Task: estimate the HISS result for N on Si's site with added H near the interface of SiO2 on Si0.75Ge0.25(001) strained to Si (depth in Si0.75Ge0.25 = 2.4 Å, relative to interface 1) (remark: one site in one model; one charge is only metastable; includes a wider rearrangement of the stack; the same calculation in HSE06 missed its lab check).
Answer: thermodynamic charge transition level ε(-1/-2) referenced to the Si0.75Ge0.25 valence band maximum 1.57 eV

Q: What does HSE06 hybrid DFT give for N on Si's site near the interface of pseudomorphic Si0.75Ge0.25 on Si(001) (7.2 Å on the Si side of interface 1, site bonded to 4 Si atoms) (remark: one site in one model; this method missed its lab check)?
A: The thermodynamic charge transition level ε(+1/0) referenced to the Si0.75Ge0.25 valence band maximum is 0.19 eV, the EC − Et (+1/0, Si0.75Ge0.25) is 0.72 eV, the +1/0 trap level above the silicon valence band edge is 0.46 eV, the trap depth below the Si conduction band, +1/0 transition is 0.67 eV, the thermodynamic charge transition level ε(0/-1) referenced to the Si0.75Ge0.25 valence band maximum is 0.63 eV and the EC − Et (0/-1, Si0.75Ge0.25) is 0.28 eV.

Task: estimate the HISS result for interstitial Ge near the interface of HfO2/SiO2 on Si0.75Ge0.25(001) strained to Si (2.3 Å into the amorphous SiO2 from interface 4, the lower (001) face of Si0.75Ge0.25 against SiO2, bonded to 3 O at charge +2, bonded to 1 H + 1 O + 1 Si at charge 0) (remark: one site in one model; one charge is only metastable; the same calculation in HSE06 missed its lab check).
Answer: thermodynamic charge transition level ε(+2/+1) referenced to the Si0.75Ge0.25 valence band maximum -0.03 eV